{"formula": "CuMgO2", "sg": "I41/amd", "xc": "r2SCAN+U", "computed Eg (direct) [eV]": 2.31}
{"formula": "Be4Al7BO16", "sg": "P1", "xc": "HSE", "computed Eg (direct) [eV]": 8.48}
{"formula": "LaNbF7", "sg": "C2/c", "xc": "r2SCAN+rVV10", "computed Eg (direct) [eV]": 2.69}
{"formula": "NiSi2O5", "sg": "C2/c", "xc": "r2SCAN+U", "computed Eg (direct) [eV]": 4.08}